crystal; space group; case; method; remark; result
La₄In₂O; I4/mmm; -; MACE-MPA-0 (machine-learned potential); -; bulk modulus 52 GPa
Ti₂ZnAl₃; Cmmm; -; PET-MAD-S 1.6 (machine-learned potential); -; volume 15.4 Å³/atom
In2Al2PSb2As; Cmm2; -; TASK; -; hole mass (harmonic mean over directions) 0.199 m_e
Ca₂PbI₆; P3̄1m; neutral Ca vacancy defect (Vac_Ca), 27-atom simulation cell; mBEEF; doubtful; net spin moment of the cell 1.998 μB
La₂Sn₂O₇ (lanthanum stannate); Fd3̄m; substitutional Ta on the La site (Ta_La), 1 of 8 replaced; r2SCAN; doubtful: the moment doesn't fit the electron count, so bands are partly filled on this k-mesh; "net spin moment of the cell 1.889 μB; largest spin moment on one atom 0.447 μB"
Sc₂InSe; R3̄m; (112̄0) surface, 5.4 Å slab; mBEEF; -; density of states within about 0.2 eV of the Fermi level 0.727 states/eV per atom
HfTiSnS₆; R3; substitutional Zr on the Hf site (Zr_Hf), 1 of 4 replaced; LDA; -; computed gap between filled and empty levels 0.140 eV
Zr2AgS4; I41/amd; -; GFN1-xTB (tight binding); -; density of states within about 0.4 eV of the Fermi level 1.819 states/eV per atom
Ag2TeS2Se; Cmc21; -; PET-OMAD-S (machine-learned potential); -; bulk modulus 41 GPa
Ru7Ir3; P-6m2; -; PET-MAD-S 1.6 (machine-learned potential); -; bulk modulus 265 GPa
Mg₅Sc₄; I4/mmm; neutral Mg vacancy defect (Vac_Mg) (next to 8 Mg and 4 Sc), 27-atom simulation cell; HSE06; doubtful: the average over energy may be far from the value at the Fermi level itself, and can even change the other way; density of states within about 0.4 eV of the Fermi level 0.674 states/eV per atom
Nb3S4; P63/m; K substituting for Nb, 1 in 12; r2SCAN; -; "lattice constant a 9.668 Å; lattice constant c 3.453 Å; mean distance from the doped site to its 8 nearest neighbours 3.012 Å; change in volume per atom 6.904 %"